Simulation summary

According to transition-state theory on r2SCAN+rVV10, the reaction Si-CH3 + HF → Si-F + CH4 of one molecule with one Si-CH3 bond in amorphous organosilicate dielectric (SiCOH) averaging 0.33 methyl groups per silicon atom (simulated as Si30C10O55H30) (at one 1.83 Å Si–C linkage selected for a low-energy saddle point, target Si bonded to 3 O and 1 C, leaving C to 3 H and 1 Si, with Si–C–X angles of 109°, 111° and 113°) (remark: not checked against measurements; the glass is a bond-switching model; may be several orders of magnitude too high; no tunnelling or back reaction) has an intrinsic rate constant at 25 °C with the molecule in place at the bond (log10 of the value in s⁻¹) of -13.0 and a log10 of the rate in s⁻¹, normalized per bond, at the equilibrium gas loading for 1 bar and 25 °C of -15.5.